Simulation summary

PBEsol with a finer k-mesh on r2SCAN+rVV10 geometries gives a shorted capacitor of wurtzite AlN (0001) between Pt(111) electrodes (8 cation planes thick, fcc Pt strained to fit the film, abrupt single-domain model, with 1 N added for each outermost cation at its top interface, at the top electrode) (remark: the same calculation in r2SCAN+rVV10 missed its lab check; an electrode reconstructed; includes any change in the interface's bonding) a change in the electron barrier on polarization switching (pointing away from the electrode minus toward it) of 1.64 eV.

PBEsol with a finer k-mesh on r2SCAN+rVV10 geometries gives a shorted capacitor of polar (Pca21) Hf0.5Zr0.5O2 (001) between Si-ended CoSi2(001) electrodes (8 cation planes thick, ordered alloy, fluorite-type CoSi2 strained to fit the film, abrupt single-domain model, polarization counted from cubic fluorite, with 1/2 O removed and 1/2 F added for each outermost cation at its top interface, at the bottom electrode) (remark: the same calculation in r2SCAN+rVV10 missed its lab check; the electrode is strained by up to 5.1%; includes any change in the interface's bonding) a change in the electron barrier on polarization switching (pointing away from the electrode minus toward it) of 0.07 eV.

PBEsol with a finer k-mesh on r2SCAN+rVV10 geometries gives a shorted FeCAP made of (001)-oriented Pca21 Hf0.5Zr0.5O2 and (111)-oriented, titanium-terminated TiN electrodes (8 cation planes thick, ordered alloy, rock-salt TiN strained to fit the film, abrupt single-domain model, polarization counted from cubic fluorite, with 1/6 O added for each outermost cation at its top interface, at the top electrode) (remark: the same calculation in r2SCAN+rVV10 missed its lab check; sensitive to spin; includes any change in the interface's bonding) a change in the electron barrier on polarization switching (pointing away from the electrode minus toward it) of 0.11 eV.

PBEsol on r2SCAN+rVV10 geometries predicts that the short-circuited W(110)/Pca2_1-Hf0.5Zr0.5O2(001)/W(110) heterostructure (8 cation planes thick, ordered alloy, bcc W strained to fit the film, abrupt single-domain model, polarization counted from cubic fluorite, with 1/2 O added and 1/2 H added for each outermost cation at its top interface, at the bottom electrode) (remark: the same calculation in r2SCAN+rVV10 missed its lab check; includes any change in the interface's bonding) has a change in the electron barrier on polarization switching (pointing away from the electrode minus toward it) of -0.45 eV.

PBEsol with a finer k-mesh on r2SCAN+rVV10 geometries gives a T-phase (P4mm) PbTiO3 (001) layer between two grounded Rh (001) contacts (16 cation planes thick, ending in TiO2 below and PbO above, fcc Rh strained to fit the film, abrupt single-domain model, at the bottom electrode) (remark: the same calculation in r2SCAN+rVV10 missed its lab check; carriers spilled into the film in r2SCAN+rVV10, so barriers and fields reflect a pinned band edge, not the interface; includes any change in the interface's bonding) a change in the electron barrier on polarization switching (pointing away from the electrode minus toward it) of 1.03 eV.

TASK on r2SCAN+rVV10 geometries gives a shorted FeCAP made of (001)-oriented Pca21 Hf0.5Zr0.5O2 and (111)-oriented, tantalum-terminated TaN electrodes (8 cation planes thick, ordered alloy, rock-salt TaN strained to fit the film, abrupt single-domain model, polarization counted from cubic fluorite, with 1 O removed for each outermost cation at its top interface, at the top electrode) (remark: the same calculation in r2SCAN+rVV10 missed its lab check; an electrode reconstructed; includes any change in the interface's bonding) a change in the electron barrier on polarization switching (pointing away from the electrode minus toward it) of 1.26 eV.

LDA on r2SCAN+rVV10 geometries predicts that a shorted capacitor of polar (Pca21) Hf0.5Zr0.5O2 (111) between Ru(0001) electrodes (6 cation planes thick, ordered alloy, hcp Ru strained to fit the film, single domain, polarization counted from cubic fluorite, with Ga in place of all the outermost cations and 1/2 O removed for each outermost cation at its top interface, at the bottom electrode) (remark: the same calculation in r2SCAN+rVV10 missed its lab check; an interface reacted; includes any change in the interface's bonding) has a change in the electron barrier on polarization switching (pointing away from the electrode minus toward it) of -0.15 eV.

LDA on r2SCAN+rVV10 geometries gives a shorted capacitor of tetragonal (P4mm) PbZr0.5Ti0.5O3 (001) between Rh(001) electrodes (17 cation planes thick, ending in (Zr,Ti)O2, ordered alloy, fcc Rh strained to fit the film, abrupt single-domain model) (remark: the same calculation in r2SCAN+rVV10 missed its lab check; the electrode is strained by up to 6.0%; a band edge may be pinned at the Fermi level; includes any change in the interface's bonding) a change in the electron barrier on polarization switching (pointing away from the electrode minus toward it) of 0.87 eV.